[r²SCAN ΔSCF on r²SCAN+rVV10 geometries] a-SiO2 (4.1 OH/nm²), C atom (in C8H11O2Si; bonded to H and 2 C; one of 5 alike) of the adsorbed product of the step O-H* + SiPh(OMe)3 → O-SiPh(OMe)2* + MeOH, coverage 0.69 × 10¹⁴ cm⁻² (remark: not checked against measurements; one small patch, and a learned potential made the glass; the surface is metastable, as it has a lower form; the product may have lower forms): core-level C 1s binding-energy shift (relative to C bonded to H and 2 C in gaseous SiPh(OMe)3, a mean over 2 such atoms) = -0.31 eV, initial-state part of the C 1s shift (relative to C bonded to H and 2 C in gaseous SiPh(OMe)3, a mean over 2 such atoms) = 0.31 eV, final-state (screening) part of the C 1s shift (relative to C bonded to H and 2 C in gaseous SiPh(OMe)3, a mean over 2 such atoms) = -0.62 eV
[HSE06 ΔSCF on r²SCAN+rVV10 geometries] amorphous HfO2 with 6.7 F per nm², C atom (bonded to 3 H and C; C-C 1.52 Å) of intact adsorbed Ru(EtCp)2, coverage 0.84 per nm² (remark: not checked against measurements; one small patch, and a learned potential made the glass; the surface is metastable, as it has a lower form): core-level C 1s binding-energy shift (relative to C bonded to 3 H and C in gaseous Ru(EtCp)2) = -0.27 eV